Os in P63/mmc, free-standing (0001) nanofilm (thickness 1.08 nm), 5-atomic-layer slab, ordered F adsorption on the top side at a coverage of 7.7 × 10¹⁴ atoms/cm²; r²SCAN; relaxed interlayer spacing (layers 1 and 2 from the top) 2.057 Å; relaxed interlayer spacing (layers 2 and 3 from the top) 2.193 Å; relaxed interlayer spacing (layers 3 and 4 from the top) 2.186 Å
MoP in P-6m2, free-standing 0.65 nm thick (11-20) film, 4 atomic layers, with 5.6 H atoms/nm² adsorbed in an ordered layer on the top face; r²SCAN (remark: magnetic here, unlike the bulk, perhaps spuriously); relaxed interlayer spacing (layers 1 and 2 from the top) 1.604 Å; relaxed interlayer spacing (layers 2 and 3 from the top) 1.597 Å; relaxed interlayer spacing (layers 3 and 4 from the top) 1.547 Å
Cu2Al3 in P-3m1, free-standing 2.91 nm thick (10-10) film, 25 atomic layers, both faces Al-terminated; r²SCAN; relaxed interlayer spacing (layers 1 and 2 from the top) 1.194 Å; relaxed interlayer spacing (layers 2 and 3 from the top) 1.215 Å; relaxed interlayer spacing (layers 3 and 4 from the top) 1.210 Å